Simulation summary

With DFT (PBEsol), we obtain for diffusion of the Ni self-interstitial along the Σ5 (210)[001] symmetric tilt grain boundary in fluorite NiSi2 (remark: not checked against measurements) a segregation energy from the same defect in bulk NiSi2 (negative if bound) of -2.39 eV.
Calculations on the aqueous reaction NH2OH + Si(NH2)3(NHSiH3) → Si(NH2)3(ONH2) + SiH3(NH2) (undissociated molecules at 1 mol/L in pure water, no explicit solvent) with LC-ωPBE-D3(BJ)/SMD//B3LYP-D4 (remark: checked against only a few measurements) yield a Gibbs energy of reaction at 25 °C of -22.6 kJ/mol.
Calculations on the etch step (*Si)2SiCl2 + HCl(g) → (*Si)SiCl3 + *SiH (HCl breaking the Si-Si back bond; once the site has reacted with 1 HCl) on Si(100)-(2×1), with one H on each dimer atom (1.18 nm² cell) with transition-state theory on ωB97M-V//r²SCAN+rVV10 (remark: r2SCAN+rVV10 missed its lab check on barriers; a higher saddle may lie on the way; a lower path may exist; other bonds change too) yield a log10 of the rate of crossing the barrier in s⁻¹ (from the gas at 1 Torr, per free site, 25 °C) of -27.6, a log10 of the rate of crossing the barrier in s⁻¹ (from the gas at 1 Torr, per free site, 250 °C) of -14.4, a log10 of the rate of crossing the barrier in s⁻¹ (from the gas at 1 Torr, per free site, 600 °C) of -7.3 and a log10 of the rate constant of crossing the barrier in s⁻¹ (from the adsorbed state, 25 °C) of -20.9.
Calculations on a Ge-for-Si substitution in titanium monosilicide (TiSi) (Pnma, no. 62) with r2SCAN meta-GGA yield a relaxation volume (192-site supercell) of 2.4 Å³, a distance from the defect atom to the nearest Si atom of 2.45 Å and a Bader charge of the Ge defect atom of -1.30 e.
Calculations on the gas-phase oxygen transfer Rh(acac) + N2O → RhO(acac) + N2 (acac: acetylacetonate) with transition-state theory with Eckart tunneling on PBE0-D3(BJ)//ωB97X-D3(BJ) (remark: the same calculation in ωB97M-V missed its lab check on rates; a ground state's spin is unsure) yield a log10 of the rate constant in cm³ molecule⁻¹ s⁻¹ (100 °C, high-pressure limit) of -18.0, a log10 of the rate constant in cm³ molecule⁻¹ s⁻¹ (200 °C, high-pressure limit) of -17.1, a log10 of the rate constant in cm³ molecule⁻¹ s⁻¹ (300 °C, high-pressure limit) of -16.6 and a log10 of the rate constant in cm³ molecule⁻¹ s⁻¹ (400 °C, high-pressure limit) of -16.1.
Calculations on H2 adsorbed on a full inhibitor layer of butylphosphonic acid (bound by BuPO3H2 + OH* → PC4H10O3* + H2O; 4.5 per nm²) on hydroxylated monoclinic ZrO₂(-111) with 4.5 bridging OH nm⁻² (1.33 nm² cell) with ωB97M-V//r²SCAN+rVV10 (remark: r2SCAN+rVV10 missed its lab check on layers' densities and losses; the reference surface relaxed to a lower form) yield a molecular adsorption energy (negative if bound) of -0.08 eV.
Calculations on CHCHCCHC* → CCHCCHC* + H* on Rh(111) with rev-vdW-DF2 (remark: not checked against measurements) yield a reaction energy (each species adsorbed separately) of 0.30 eV.
Calculations on P21/c HfO₂ with 12.5% of the cations replaced by Al and 12.5% by Nb (stress-free, one quasi-random Hf24Al4Nb4O64 cell) with r2SCAN meta-GGA (remark: not checked against measurements) yield a mean optical permittivity of 4.65.
Calculations on hydrogen interstitial (H_i) in a-In-Ga-Zn-O with In:Ga:Zn = 2:1:1 (charge -1, with H bonded to In at 1.75 Å, In at 2.13 Å, and 2.60 Å from the nearest O) with r2SCAN meta-GGA (remark: a learned potential made the glass; this method's wavenumbers just missed their lab check) yield a highest harmonic wavenumber of H of 1755 cm-1 and a Bader charge of H of -0.41 e.
With ωB97M-V/SMD//B3LYP-D4, we obtain for the second intermediate in the aqueous cleavage of the Si-N bond of Si(NH2)(OH)2-NHSiH3 (a cluster model of silicon nitride) by water (3 further explicit waters, in pure water, associative path; at this point: adduct) a Si-N Wiberg bond order (bond to the leaving group) of 0.45, an intrinsic atomic orbital charge on the central Si of 1.83 e and an intrinsic atomic orbital charge on the leaving N of -0.95 e.
Calculations on amorphous Al₂O₃ bearing 7.2 OH per nm², with adsorbed C₂H₄ (coverage 0.90 per nm², intact) with r²SCAN+rVV10 (remark: one small patch, and a learned potential made the glass; the surface is metastable, as it has a lower form) yield a shortest nonbonded distance from adsorbate C to surface Al of 2.74 Å, a largest change in C-C bond length on adsorption of 0.006 Å and a largest change in C-H bond length on adsorption of 0.001 Å.
With r²SCAN-D4//ωB97X-D3(BJ), we obtain for the prereaction complex for SiCl₃(CH₂CH₂CH₃)(g) + Si(NH₂)(OSiH₃)₃(g) → SiCl₂(NH₂)(CH₂CH₂CH₃)(g) + SiCl(OSiH₃)₃(g) (singlet; second reactant: a molecular model of an amino group on oxide; surface modeled: silicon oxynitride) (remark: not checked against measurements) an enthalpy at 298 K relative to the separated reactants of -22.1 kJ/mol.
Calculations on polar orthorhombic (Pca21) Hf₀.₅Zr₀.₅O₂ with Sc on 6.25% of the cation sites and compensating vacancies on 1.56% of the O sites ((111) film at 0% biaxial strain, one quasi-random Hf15Zr15Sc2O63 cell, uniform polarization reversal with the polar and spacer layers swapping roles) with DFT-LDA (remark: the same calculation in r2SCAN+rVV10 missed its lab check; real films switch at far lower fields) yield an intrinsic coercive field from the path's steepest slope (forward) of 11.5 MV/cm and an intrinsic coercive field from the path's steepest slope (backward) of 10.5 MV/cm.
Calculations on an H atom (neighbours Ga at 1.62 Å (which has 3 O), In at 2.29 Å (5 O); nearest O at 2.75 and 2.79 Å) at an O vacancy holding two H (charge +2; as one H on metal and a hydroxyl; the missing O was bonded to 2 In and 1 Ga; nearest metals Ga at 1.8 Å, In at 2.3 Å, In at 2.4 Å, Ga at 3.2 Å and In at 3.4 Å) in InGaZnO₄ in a low-density amorphous state at 5.24 g/cm³ with HSE06 on r²SCAN geometries (remark: such values missed their lab check, which had only other elements; a learned potential made the glass) yield a quadrupole coupling C_Q of ²H of 0.067 MHz and a field-gradient asymmetry η of 0.07.
Calculations on an O atom (neighbours In at 2.08 Å (which has 6 O), In at 2.18 Å (6 O), In at 2.26 Å (6 O), In at 2.63 Å (5 O); 2.6 Å from the defect) at an O vacancy (charge 0; the missing O was bonded to 2 In and 1 Zn; nearest metals In at 1.7 Å, In at 1.9 Å, Zn at 2.1 Å, In at 3.4 Å and In at 3.5 Å) in amorphous In-Ga-Zn oxide (In:Ga:Zn = 10:1:1) with LAK ΔSCF on r²SCAN geometries (remark: not checked against measurements; a learned potential made the glass; it may ionize in a larger cell) yield a core-level O 1s binding-energy shift (relative to its element's mean in the defect-free film) of -0.40 eV.
Calculations on H on S's site in free-standing monolayer 1T-ZrS2 with HSE06 hybrid DFT (remark: depends on the cell's size; a lower bound, as the guest's own compounds aren't counted; not checked against measurements) yield a formation energy when neutral (Zr-rich, with H from H2 gas) of -0.05 eV and a formation energy when neutral (S-rich, with H from H2 gas) of 2.59 eV.
With r²SCAN-D4//ωB97X-D3(BJ), we obtain for electron-attachment-induced NH₂ loss from gas-phase As(NH₂)₃ giving As(NH₂)₂⁻ (remark: not checked against measurements) a thermochemical threshold energy at 0 K of 2.30 eV.
Calculations on a Hg-for-Ga substitution in beta-gallium sesquioxide (in its lowest form at each charge) with HSE06 hybrid DFT (remark: not checked against measurements) yield a transition level above valence band (0/-1) of 1.62 eV, a pressure coefficient of the transition level's height above the valence band (0/-1) of 17 meV/GPa and a pressure coefficient of the transition level's depth below the conduction band (0/-1) of 30 meV/GPa.
Calculations on gaseous W(CO)5(PMe3) with ωB97M-V//PBE0-D3(BJ) yield a ground-state spin multiplicity of 1.
With scalar-relativistic ωB97M-V, we obtain for a pair of neutral Sc and Mn atoms in vacuum (lowest electronic state found, spin-unrestricted) (remark: unlike r2SCAN's) a net number of unpaired spins (1.3 Å apart) of 0.00.
Calculations on a C atom (in CH3; bonded to 3 H, and to Hf of the surface) of reacted InMe3 (split into C2H6In (on F) and CH3 (on Hf)) on fluorinated monoclinic HfO₂(-111) surface (18.3 F/nm²) (coverage 0.76 per nm²) with HSE06 ΔSCF on r²SCAN+rVV10 geometries (remark: its lab check passed, but had no case like this; the surface is metastable, as it has a lower form; other products may be lower) yield a core-level C 1s binding energy (from the vacuum level of the adsorbate-free surface, calibrated to one measured line) of 290.23 eV.
Calculations on the reaction Si-N + NH3 → Si-NH2 + H-N of one molecule with one Si-N bond in amorphous SiBCN with 8 at.% H (Si₂₈B₂₄N₅₄C₈H₁₀ model) (at one 1.74 Å bond picked as typical, with the attacked Si bonded to 4 N, and the leaving N to 1 B and 2 Si at angles of 116° and 121° to the bond) with rev-vdW-DF2 on r²SCAN+rVV10 geometries (remark: barely checked against measurements; the glass is a bond-switching model; other bonds change too; this glass's gap and easiest reactions may be those of defects; probably about 0.2 eV too low, to judge by coupled cluster on molecules; the attacked bond doesn't fully break) yield a transition-state energy (relative to the free gas and the empty glass) of 2.20 eV and an activation barrier (from the molecule's lowest state beside the bond) of 1.77 eV.
Calculations on a Zn atom (bonded to 4 O; 3.12 Å from the defect) at interstitial H (charge -1; as a hydroxyl; nearest metals Ga at 2.3 Å, Zn at 2.4 Å, Zn at 2.5 Å, Zn at 2.6 Å and Zn at 2.6 Å) in amorphous In-Ga-Zn oxide (In:Ga:Zn = 1:3:6) with LAK on r²SCAN geometries (remark: such values missed their lab check; a learned potential made the glass; metals trap two of the electrons, and in HSE06 such forms are almost never as stable as charge +1; includes a lasting rearrangement of the glass) yield a quadrupole coupling C_Q of ⁶⁷Zn of 18.8 MHz.
Calculations on Ag₂BiO₃ (Pnna, no. 52) (r2SCAN structure, axes a < b < c) with DFT (PBEsol) (remark: its Fermi surface is small, so slight doping could change this greatly) yield a product ρλ of resistivity and mean free path (constant mean free path, along a) of 273 ×10⁻¹⁶ Ω m², a product ρλ of resistivity and mean free path (constant mean free path, along b) of 84.8 ×10⁻¹⁶ Ω m², a product ρλ of resistivity and mean free path (constant mean free path, along c) of 304 ×10⁻¹⁶ Ω m² and a product ρλ of resistivity and mean free path (constant mean free path, from the conductivity's mean over directions) of 160 ×10⁻¹⁶ Ω m².
With LAK on r²SCAN geometries, we obtain for an O atom (bonded to 4 In; 3.94 Å from the defect) at interstitial H (charge -1; as a hydroxyl; nearest metals In at 2.6 Å, In at 2.7 Å, In at 2.8 Å, In at 2.8 Å and Zn at 3.1 Å) in amorphous indium gallium zinc oxide with an atomic ratio of In:Ga:Zn = 4:2:3 (remark: such values missed their lab check; a learned potential made the glass; it may ionize in a larger cell; metals trap two of the electrons, and in HSE06 such forms are almost never as stable as charge +1; includes a lasting rearrangement of the glass) a quadrupole coupling C_Q of ¹⁷O of 2.45 MHz.
Calculations on monolayer MoS₂ with 8.6 S atoms per nm² each replaced by 2 O (1.40 nm² cell) with r²SCAN+rVV10 (remark: a rebuilt layer, which a real surface needn't reach) yield a mean Bader charge before the modification (surface Mo bonded to 4 O of the added atoms) of 1.33 e, a mean Bader charge after the modification (surface Mo bonded to 4 O of the added atoms) of 2.04 e, a mean length of the intact back bonds to S before the modification (surface Mo bonded to 4 O of the added atoms) of 2.403 Å and a mean length of the intact back bonds to S after the modification (surface Mo bonded to 4 O of the added atoms) of 2.503 Å.
With r2SCAN meta-GGA, we obtain for glide on (110) with slip vector 1/2[1-11] in tungsten silicide (WSi₂) (I4/mmm, no. 139) (between atomic planes 2.26 Å apart, under 2% tensile biaxial strain in the plane) a slip vector length of 4.605 Å.
With ωB97M-V/SMD//B3LYP-D4, we obtain for the second transition state in the aqueous cleavage of the Ge-N bond of Ge(OH)3-NH2 (a cluster model of the oxidised surface of a nitride of Ge) by OH⁻ (3 further explicit waters, etchant at 1 mol/L, associative path; at this point: H transfer) a Ge-N Wiberg bond order (bond to the leaving group) of 0.59, an intrinsic atomic orbital charge on the central Ge of 1.68 e and an intrinsic atomic orbital charge on the leaving N of -0.85 e.
With HSE06 hybrid DFT, we obtain for migration of the Zn_Ga–v_Ga pair in wurtzite gallium mononitride (P6₃mc, no. 186) (path: the lowest for long-range travel within one plane, charge -4) (remark: the pair may not be bound; a rival form or path lies close; not checked against measurements) a migration volume (positive if pressure raises the barrier) of -2.6 Å³, a slope of the migration barrier with tensile biaxial strain in the (001) plane of 66 meV/%, a slope of the migration barrier with tensile strain under uniaxial stress along [100] (minimum over orientations) of -46 meV/% and a slope of the migration barrier with tensile strain under uniaxial stress along [100] (maximum over orientations) of 127 meV/%.
With r²SCAN+rVV10, we obtain for one H2O molecule in a-SiCN:H with 39 at.% H (modeled as Si₃₆N₂₂C₂₈H₅₄) (at one cell's lowest site, centred 2.09 Å from the nearest atom of the undisturbed glass, closest contact H to N 1.90 Å, at rest) (remark: the glass is a bond-switching model; for the intact gas, which may also react with the glass) a harmonic wavenumber of the guest with the glass held still (7th highest mode) of 210 cm-1, a harmonic wavenumber of the guest with the glass held still (8th highest mode) of 170 cm-1 and a harmonic wavenumber of the guest with the glass held still (9th highest mode) of 100 cm-1.
Calculations on the reaction Hf(OtBu)4 → Hf(OtBu)3* + OtBu* (Hf(OtBu)4 = tetrakis(tert-butoxo)hafnium) at a full inhibitor layer of acetylacetone (enol) (bound by Hacac → C5H7O2* + ½ H2; 2.5 per nm²), less one molecule per cell, on clean (0001) facet of Ru (1.57 nm² cell, gas at 10 Pa) with transition-state theory on optB88-vdW//r²SCAN+rVV10 (remark: not checked against measurements; from a constrained structure, not a true saddle; the product can fall back, so it assumes a further step that takes 1 s; with estimated vibrations) yield a log10 of the net rate per site in s⁻¹, ignoring competing reactions (150 °C) of -9.2, a log10 of the net rate per site in s⁻¹, ignoring competing reactions (250 °C) of -10.5 and a log10 of the net rate per site in s⁻¹, ignoring competing reactions (350 °C) of -11.7.
With ωB97X-D3(BJ), we obtain for the gas-phase protolysis RhCl(CO)2 + (CH3)2NNH2 → Rh(CH3N(CH3)NH)(CO)2 + HCl a Rh-N distance (new bond in the first product) of 2.02 Å, a Rh-N Mayer bond order (new bond in the first product) of 1.08, a Hirshfeld charge on the Rh in the first product of 0.14 e, a H-Cl distance (new bond in the second product) of 1.28 Å and a H-Cl Mayer bond order (new bond in the second product) of 0.99.